Ag6SbAsO8 in P23 by GGA-PBEsol (remark: doubtful: the cell and its end members may not have kept one structure) => energy of mixing from Ag3AsO4 and Ag3SbO4 in the P-43n structure 4.905 meV/atom